Simulation summary

Ag2KNa3Sb2 in Pm, no. 6 by r²SCAN+rVV10 shifted to the HSE06 gap -> calculated blueshift of the absorption onset from the bandgap 0.43 eV, direct absorption edge (α = 10 μm⁻¹) 1.80 eV, α_dir(589 nm) 26 per μm, maximum theoretical PV efficiency for a 0.5-micrometer-thick absorber (direct absorption only) 20.9 %
SrGd2Co2O7 in P21 by r²SCAN+U shifted to the HSE06 gap -> calculated blueshift of the absorption onset from the bandgap 0.00 eV, direct absorption edge (α = 10 μm⁻¹) 2.09 eV, maximum theoretical PV efficiency for a 0.5-micrometer-thick absorber (direct absorption only) 23.8 %
Bi5ClSr8 in I-4, no. 82 by r²SCAN+rVV10 shifted to the HSE06 gap -> calculated blueshift of the absorption onset from the bandgap 0.27 eV, direct absorption edge (α = 10 μm⁻¹) 1.90 eV, α_dir(589 nm) 20 per μm, maximum theoretical PV efficiency for a 0.5-micrometer-thick absorber (direct absorption only) 24.5 %
AgBeF5K in C2/c, no. 15 by r²SCAN shifted to the HSE06 gap -> calculated blueshift of the absorption onset from the bandgap 0.09 eV, direct absorption edge (α = 10 μm⁻¹) 3.04 eV, α_dir(589 nm) 0.00 per μm, maximum theoretical PV efficiency for a 0.5-micrometer-thick absorber (direct absorption only) 3.7 %
Ba6F3NP2 in C2/m, no. 12 by r²SCAN+rVV10 shifted to the HSE06 gap -> calculated blueshift of the absorption onset from the bandgap 0.21 eV, direct absorption edge (α = 10 μm⁻¹) 2.43 eV, α_dir(589 nm) 4.4 per μm, maximum theoretical PV efficiency for a 0.5-micrometer-thick absorber (direct absorption only) 21.4 %
K2VTe3 in P-1 by r²SCAN+rVV10 shifted to the HSE06 gap -> calculated blueshift of the absorption onset from the bandgap 0.01 eV, direct absorption edge (α = 10 μm⁻¹) 1.86 eV, α_dir(589 nm) 17 per μm, maximum theoretical PV efficiency for a 0.5-micrometer-thick absorber (direct absorption only) 32.7 %
Ba13Sn8Si6P22 in I-42m by r²SCAN+rVV10 shifted to the HSE06 gap -> calculated blueshift of the absorption onset from the bandgap 0.29 eV, direct absorption edge (α = 10 μm⁻¹) 2.25 eV, α_dir(589 nm) 5.1 per μm, maximum theoretical PV efficiency for a 0.5-micrometer-thick absorber (direct absorption only) 23.4 %
Cs3LaTe6Tm2 in C2/m, no. 12 by r²SCAN+rVV10 shifted to the HSE06 gap (remark: 4f levels left out) -> calculated blueshift of the absorption onset from the bandgap 0.75 eV, direct absorption edge (α = 10 μm⁻¹) 2.90 eV, α_dir(589 nm) 0.00 per μm, maximum theoretical PV efficiency for a 0.5-micrometer-thick absorber (direct absorption only) 5.7 %
O6SnSrTl2 in R3, no. 146 by r²SCAN shifted to the HSE06 gap -> calculated blueshift of the absorption onset from the bandgap 0.57 eV, direct absorption edge (α = 10 μm⁻¹) 2.60 eV, α_dir(589 nm) 1.8 per μm, maximum theoretical PV efficiency for a 0.5-micrometer-thick absorber (direct absorption only) 16.7 %
S6Sc2SnTl2 in C2/m, no. 12 by r²SCAN+rVV10 shifted to the HSE06 gap -> calculated blueshift of the absorption onset from the bandgap 0.91 eV, direct absorption edge (α = 10 μm⁻¹) 2.70 eV, α_dir(589 nm) 0.97 per μm, maximum theoretical PV efficiency for a 0.5-micrometer-thick absorber (direct absorption only) 12.3 %
Ba3O9Pb2Th in P-3m1, no. 164 by r²SCAN shifted to the HSE06 gap -> calculated blueshift of the absorption onset from the bandgap 0.75 eV, direct absorption edge (α = 10 μm⁻¹) 3.36 eV, α_dir(589 nm) 0.019 per μm, maximum theoretical PV efficiency for a 0.5-micrometer-thick absorber (direct absorption only) 7.0 %
AlCrH6K in P-6m2, no. 187 by r²SCAN shifted to the HSE06 gap -> calculated blueshift of the absorption onset from the bandgap 0.00 eV, direct absorption edge (α = 10 μm⁻¹) 1.26 eV, α_dir(589 nm) 26 per μm, maximum theoretical PV efficiency for a 0.5-micrometer-thick absorber (direct absorption only) 32.9 %
Cl6CsNiRu in P312, no. 149 by r²SCAN+U+rVV10 shifted to the HSE06 gap -> calculated blueshift of the absorption onset from the bandgap 0.12 eV, direct absorption edge (α = 10 μm⁻¹) 3.78 eV, α_dir(589 nm) 0.00 per μm, maximum theoretical PV efficiency for a 0.5-micrometer-thick absorber (direct absorption only) 9.6 %
Br3ITl2 in Ibam, no. 72 by r²SCAN+rVV10 shifted to the HSE06 gap -> calculated blueshift of the absorption onset from the bandgap 0.25 eV, direct absorption edge (α = 10 μm⁻¹) 2.88 eV, α_dir(589 nm) 0.00 per μm, maximum theoretical PV efficiency for a 0.5-micrometer-thick absorber (direct absorption only) 9.3 %
AsNiO5Zn in Pnma, no. 62 by r²SCAN+U shifted to the HSE06 gap -> calculated blueshift of the absorption onset from the bandgap 0.43 eV, direct absorption edge (α = 10 μm⁻¹) 2.75 eV, α_dir(589 nm) 0.091 per μm, maximum theoretical PV efficiency for a 0.5-micrometer-thick absorber (direct absorption only) 13.8 %
Cu3O8Rb7 in P1, no. 1 by r²SCAN shifted to the HSE06 gap -> calculated blueshift of the absorption onset from the bandgap 0.05 eV, direct absorption edge (α = 10 μm⁻¹) 2.71 eV, α_dir(589 nm) 0.00 per μm, maximum theoretical PV efficiency for a 0.5-micrometer-thick absorber (direct absorption only) 9.0 %